Simulation summary

Q: What does SCAN+rVV10 give for Pd2Si3 in P-4c2 (remark: doubtful: it includes the strain energy of another functional's geometry)?
A: The formation energy per atom is -0.16 eV/atom.

Q: What does rVV10 give for Na₂BaSiSe₄ in I4̄2m, #121?
A: The formation energy per atom is -1.17 eV/atom.

Task: estimate the DFT-PBEsol result for CoPt₄ in I4/mmm, #139 (spins ferromagnetic).
Answer: formation energy per atom -0.05 eV/atom

Task: estimate the DFT (LDA) result for AuGa in P21/m (remark: doubtful: it includes the strain energy of another functional's geometry).
Answer: formation energy per atom -0.19 eV/atom

Task: estimate the PET-OMAD-S (machine-learned potential) result for MgAg₅Zn₂ in I4/mmm, #139.
Answer: formation energy per atom -0.08 eV/atom

Task: estimate the rev-vdW-DF2 result for Ti₃RuCoCu in I4/mmm, #139 (I4/mmm order with 100% unlike pairs) (remark: doubtful: it includes the strain energy of another functional's geometry).
Answer: formation energy per atom -0.39 eV/atom

Task: estimate the DFT (LDA) result for Sc₅S₆ in C2/m, #12 (remark: doubtful: it includes the strain energy of another functional's geometry).
Answer: formation energy per atom -2.16 eV/atom

Q: What does BEEF-vdW give for CrTe₅ in Cmcm, #63?
A: The formation energy per atom is 0.04 eV/atom.

Task: estimate the DFT (LDA) result for BaYCu₂Pb₂ in P3̄m1, #164.
Answer: formation energy per atom -0.44 eV/atom

Q: What does DFT-PBEsol give for MoIr₃Pt₄ in I4/mmm, #139?
A: The formation energy per atom is -0.06 eV/atom.

Q: What does DFT-r2SCAN give for Hg₂Zn₃S₂Se₃ in Imm2, #44?
A: The formation energy per atom is -0.62 eV/atom.

Q: What does DFT (LDA) give for K3BiAs6Se12 in P-3 (remark: doubtful: it includes the strain energy of another functional's geometry)?
A: The formation energy per atom is -0.35 eV/atom.

Q: What does DFT-PBEsol give for HfCr₃C₂N₂ in C2/m, #12?
A: The formation energy per atom is -0.44 eV/atom.

Task: estimate the MACE-MPA-0 (machine-learned potential) result for VRhCoNi in Pmmm, #47.
Answer: formation energy per atom -0.26 eV/atom

Q: What does DFT-PBEsol give for Pt₂Li in Fd3̄m, #227?
A: The formation energy per atom is -0.35 eV/atom.

Task: estimate the MS-B86bl result for MgGeBi₂ in P4/mmm, #123.
Answer: formation energy per atom 0.06 eV/atom

Q: What does DFT-HSE06 give for CsHfI₃ in P6₃/mmc, #194 (remark: doubtful: it includes the strain energy of another functional's geometry)?
A: The formation energy per atom is -1.10 eV/atom.

Q: What does r²SCAN-L give for Ti₂PbN in R3̄m, #166?
A: The formation energy per atom is -0.95 eV/atom.

Task: estimate the DFT-HSE06 result for TiCr₅Ga₂ in P4̄m2, #115 (remark: doubtful: it includes the strain energy of another functional's geometry).
Answer: formation energy per atom 0.63 eV/atom

Q: What does DFT-PBEsol give for ScCr₂Ge₂ in I4/mmm, #139?
A: The formation energy per atom is -0.30 eV/atom.

Q: What does PBEsol+D3(BJ) give for Ag₃CuF₈ in R3̄m, #166 (remark: doubtful: it includes the strain energy of another functional's geometry)?
A: The formation energy per atom is -1.12 eV/atom.

Q: What does DFT-PBEsol give for SrPd₃Cu₂ in P6/mmm, #191?
A: The formation energy per atom is -0.35 eV/atom.

Q: What does MACE-MPA-0 (machine-learned potential) give for YZrSbO₆ in P3̄1m, #162?
A: The formation energy per atom is -2.80 eV/atom.

Q: What does DFT-r2SCAN give for Li₂CuBiS₄ in Pc, #7?
A: The formation energy per atom is -0.68 eV/atom.